Q: What does r²SCAN+rVV10 give for a free-standing Hf₀.₅Zr₀.₅O₂ slab (parent phase: monoclinic P21/c, orientation: (111), cation layers: 6) (Hf and Zr in alternate planes, bare, doped with 1 Ge for Hf per 49 Å² cell, dopants in the second cation layer) (remark: not checked against measurements)?
A: The mean effective coordination number of Ge is 5.6, the mean bond length of Ge is 1.914 Å, the mean Bader charge of Ge is 2.51 e and the mean change in the bond vectors far from the dopants is 0.02 Å.